According to LDA, VMnCoNi (space group Pmmm, #47) has a lowest optical phonon at the zone centre (negative if imaginary) of 196.3 cm⁻¹. According to HSE06, Sc3SnO2 (space group P6_3/mmc, #194) has a lowest optical phonon at the zone centre (negative if imaginary) of 54.88 cm⁻¹. At the BLYP level, La2AsBi (space group P4/mmm) shows a lowest optical phonon at the zone centre (negative if imaginary) of 46.40 cm⁻¹. At the r2SCAN level, RbBrF2 (space group R-3m, #166) shows a lowest optical phonon at the zone centre (negative if imaginary) of 67.40 cm⁻¹. According to rVV10, C10H16N4O4 (space group P2_1/c, #14) (P = 1 GPa) has a lowest optical phonon at the zone centre (negative if imaginary) of 23.86 cm⁻¹. According to PBEsol, Rb2ZnSnTe4 (space group I-42m) has a lowest optical phonon at the zone centre (negative if imaginary) of 42.83 cm⁻¹. According to MACE-MPA-0 (machine-learned potential), Ti3W3C4 (space group P3m1) has a lowest optical phonon at the zone centre (negative if imaginary) of -73.59 cm⁻¹. According to r²SCAN+D3(BJ), C10H16N2O2 (space group P-1, #2) (P = 0.5 GPa) has a lowest optical phonon at the zone centre (negative if imaginary) of 79.38 cm⁻¹.